DFT results

When Mg<sub>2</sub>AlVO<sub>6</sub> (R3) is calculated with GW (G₀W₀@HSE06), the calculated smallest direct gap is 4.451 eV. We ran HSE06+D3(BJ) on C<sub>5</sub>H<sub>3</sub>At<sub>2</sub>N (Fmm2) (on the lattice of C5H3I2N) and found that its calculated smallest direct gap is 3.852 eV.